First-principles data

r2SCAN+rVV10 gives antipolar orthorhombic (Pbca) HfO2 with Nd on 6.25% of the cation sites and compensating vacancies on 1.56% of the O sites (clamped to the polar phase's (111) plane at +2% biaxial strain, in its own lowest orientation, one quasi-random Hf30Nd2O63 cell) (remark: not checked against measurements; 4f levels left out) a calculated band gap (counting any defect levels) of 4.71 eV.
r2SCAN + one-dimensional multiphonon theory with HSE06 coupling gives C on O's site next to a vacancy of O in α-quartz SiO2 (P3221) (net spin 2 μB at charge 0 and 1 μB at charge -1) (remark: the spin is unsure; a lower electronic state was found; from an extrapolated curve; other routes probably dominate; such values missed their lab check badly, and real capture can be far faster) a direct multiphonon capture cross-section at 300 K (hole capture at charge -1) of 2.2e-22 cm².
r2SCAN ΔSCF on r2SCAN+rVV10 geometries gives a surface Hf atom (bonded to 6 O, and to O of the adsorbate; 1.3 Å below the adsorbate-free surface's top heavy atom) beside intact adsorbed H2O2 on pristine monoclinic HfO2(-111) (adsorbed at an areal density of 0.76/nm²) (remark: its lab check passed, but had no case like this; its calibration, in a metal, may not carry over; at best metastable, as a reacted form is lower; less sure for a transition metal in a compound) a core-level Hf 4f7/2 binding energy (from the vacuum level of the adsorbate-free surface, calibrated to one measured line) of 21.59 eV.
PBEsol ΔSCF on r2SCAN+rVV10 geometries predicts that an O atom (in CO; bonded to C) of the adsorbed product of the step CoCp(CO)2 → Co(C5H5)(CO)* + CO* on bare Cu(110) slab (adsorbed at an areal density of 0.93/nm²) (remark: its lab check passed, but had no case like this; the product may have lower forms) has a core-level O 1s binding energy (from the Fermi level, calibrated to one measured line) of 532.91 eV.
HSE06 predicts that the Ca-Cu pair (Ca_Al–Cu_i) in alpha-alumina (charge -1, spin 1/2, about C3 symmetry, nucleus: Al with 3 O at 1.78 Å and 1 Cu at 2.14 Å, with the most spin) (remark: this charge is never the stable one; the isotropic part lacks core polarization) has an isotropic ²⁷Al hyperfine coupling a of 1191 MHz and an axial ²⁷Al hyperfine coupling b (A∥ = a + 2b) of 36.3 MHz.
r2SCAN+rVV10 gives the band of the antisymmetric C-H stretch of CH3 bonded to Pt (6 modes per cell) at the reacting site after the step Pt(MeCp)Me3 → C9H15Pt* + H* (Pt(MeCp)Me3 dissociates at a C-H bond of the ring's methyl) on bare iridium (111) substrate (A_cell = 1.0 nm²) (remark: not checked against measurements; the product may have lower forms) an infrared intensity (per cell, field normal to the surface) of 42 km/mol.
binary-encounter-Bethe (BEB) theory on G0W0 levels//ωB97X-D3(BJ) predicts that gaseous RuFCl3 (name: trichlorofluororuthenium) (remark: not checked against measurements; a ground state's spin is unsure) has a total electron-impact ionization cross section at 12 eV of 0.307 Å², a total electron-impact ionization cross section at 15 eV of 1.89 Å², a total electron-impact ionization cross section at 20 eV of 5.60 Å², a total electron-impact ionization cross section at 30 eV of 10.7 Å², a total electron-impact ionization cross section at 50 eV of 15.0 Å² and a total electron-impact ionization cross section at 70 eV of 16.0 Å².
DD-r2SCAN predicts that As on Ge's site next to Bi on Ge's site in diamond-cubic Ge (Fd-3m) (net spin 1 μB at charge +1 and 0 μB at charge 0) (remark: one charge is never the lowest (negative U); it has rearranged away from the named sites; the carrier changes its orbital on the way; one vibration describes it poorly; such barriers missed their lab check, and real ones can be far lower) has a classical capture barrier from the configuration-coordinate curves (hole capture at charge 0) of 0.11 eV.
HSE06 at r2SCAN's lattice predicts that the Ag-Al pair (AgZn–AlZn) in wurtzite zinc oxide (P63mc, no. 186) (charge 0, C1 symmetry, local vibrational mode: the 3rd highest of 8) (remark: its lab check passed, but had no case like this) has a harmonic wavenumber of 685 cm-1.
r2SCAN with semicore states gives an O atom (bonded to 4 In at 2.07 to 2.30 Å) in amorphous indium gallium zinc oxide with an atomic ratio of In:Ga:Zn = 2:3:1 (non-defective cell, melt-quench realization 4) (remark: such values missed their lab check; a learned potential made the glass) a quadrupole coupling C_Q of ¹⁷O of -3.37 MHz.
r2SCAN gives S trapped at a vacancy of Rh in RhAl (Pm-3m) (S next to 8 Al and 5 Rh) (remark: not checked against measurements; the small cell strains the interstitial, raising its energy) a binding energy of interstitial S to the vacancy (positive if they attract, without zero-point energy) of 3.63 eV and a binding energy of interstitial S to the vacancy (positive if they attract, with zero-point energy) of 3.67 eV.
r2SCAN gives Ge on Zr's site next to Sr on Zr's site in monoclinic ZrO2 (P21/c) (charge -2, atom: O with 1 Ge at 1.81 Å, 1 Zr at 2.10 Å and 1 Sr at 2.39 Å, 1.8 Å from the defect) a Bader charge of O (ground state) of -1.32 e and a change in the Bader charge of O (from the perfect crystal) of -0.02 e.
HSE06-D3(BJ)//r2SCAN+rVV10 predicts that the reaction H(g) + NH2* → NH* + H2(g) (abstraction by a radical) at a surface Si atom on otherwise H-terminated 4H-SiC(0001) (H on an adjacent Si, 0.98 nm² surface cell) (remark: not checked against measurements) has an adsorption energy before reaction (negative if bound) of -0.03 eV, a reaction energy (from the separated reactants to the adsorbed products, before desorption) of 0.43 eV and a desorption energy of the gaseous product of 0.06 eV.
HSE06 predicts that an Ir-for-Si substitution (IrSi) in β-silicon nitride (charge -1, spin 1, about Cs symmetry, nucleus: Si with 4 N at 1.67 to 1.79 Å, 2.8 Å from the atom with the most spin) (remark: the ground state is unsure; the isotropic part lacks core polarization) has an isotropic ²⁹Si hyperfine coupling a of 4.43 MHz and an axial ²⁹Si hyperfine coupling b (A∥ = a + 2b) of -0.79 MHz.
HSE06 predicts that Be on C's site next to Mg on C's site in C (Fd-3m) (charge -1, spin 1/2, about Cs symmetry, nucleus: Mg with 1 Be at 1.91 Å and 8 C at 1.94 to 2.57 Å, part of the defect, 2.01 Å from the atom with the most spin) (remark: the isotropic part lacks core polarization) has an isotropic ²⁵Mg hyperfine coupling a of 11.6 MHz and an axial ²⁵Mg hyperfine coupling b (A∥ = a + 2b) of -3.74 MHz.
PBEsol ΔSCF on r2SCAN+rVV10 geometries gives a C atom (bonded to H and 2 C, and to Ru of the surface; C-C 1.44 to 1.48 Å, C-surface Ru 2.17 Å; one of 2 alike) of intact adsorbed Mo(C6H6)2 on bare Ru(0001) slab (adsorbed at an areal density of 0.99/nm²) (remark: not checked against measurements; partly dissociated, with a bond stretched by over 18%; at best metastable, as a reacted form is lower) a core-level C 1s binding-energy shift (relative to C bonded to H, 2 C and Mo in gaseous Mo(C6H6)2, after adding the adsorbate-free surface's work function) of -0.95 eV.